Simulation summary

hybrid DFT (HSE06) predicts that Ca incorporated on the Al sublattice paired with the Cu interstitial in sapphire (alumina) (charge +2, spin 1, about C1 symmetry, nucleus: O with 1 Cu at 1.92 Å and 4 Al at 1.95 to 2.11 Å, 1.92 Å from the atom with the most spin) has a ¹⁷O principal hyperfine coupling constant (smallest in magnitude) of -3.66 MHz, an oxygen-17 hyperfine interaction tensor eigenvalue with the middle absolute value of -3.78 MHz, a largest-magnitude principal value of the ¹⁷O hyperfine tensor of -49.5 MHz and a core-polarization contribution to the ¹⁷O isotropic hyperfine coupling constant of 12.0 MHz.

hybrid DFT (HSE06) predicts that Si incorporated on the Hf sublattice paired with Zr incorporated on the Hf sublattice in monoclinic hafnium oxide (charge -1, spin 1/2, about C1 symmetry, nucleus: O with 1 Si at 1.67 Å and 2 Hf at 2.11 to 2.19 Å, 1.67 Å from the atom with the most spin) has a ¹⁷O principal hyperfine coupling constant (smallest in magnitude) of -54.5 MHz, an oxygen-17 hyperfine interaction tensor eigenvalue with the middle absolute value of -55.9 MHz, a largest-magnitude principal value of the ¹⁷O hyperfine tensor of -81.2 MHz and a core-polarization contribution to the ¹⁷O isotropic hyperfine coupling constant of 5.45 MHz.